compound	space group	system	method	ΔE relative to the R3 configuration [meV atom⁻¹]
rhombohedral GaAl3O6	R-3, No. 148	R-3 site ordering, fraction of unlike pairs = 50%	MACE-MPA-0+D3(BJ) (machine-learned potential)	3.478
rhombohedral InGa3O6	R32, No. 155	-	DFT-PBE	0.533